First-principles data

transition-state theory on HSE06-D3(BJ)//r2SCAN+rVV10 gives bis(ethylcyclopentadienyl)ruthenium adsorbed on a full inhibitor layer of aniline (bound by aniline → aniline*; 3.3 per nm²), less one molecule per cell, on F-terminated amorphous HfO2 (6.7 F nm⁻²) (1.19 nm² of surface per supercell) (remark: not checked against measurements; one patch of a glass that a learned potential made; the slab has a lower form; with estimated vibrations) an Arrhenius activation energy of molecular desorption at 250 °C of 1.11 eV, a log10(k_des/s⁻¹) for molecular desorption at 150 °C of 4.9, a log10(k_des/s⁻¹) for molecular desorption at 250 °C of 7.5 and a log10(k_des/s⁻¹) for molecular desorption at 350 °C of 9.2.